Calculated properties

Si3N4, Hf migration by the interstitial mechanism, β-phase, charge +2, unpaired electrons: 2; HSE06 (remark: this method missed its lab check); migration barrier (along [0 0 1]): 0.68 eV
zinc blende ZnS, zinc-vacancy-assisted migration of zinc-site magnesium, doubly negative; CCSD(T) embedded in RPA+ (remark: this method missed its lab check); migration barrier (in all three dimensions): 1.29 eV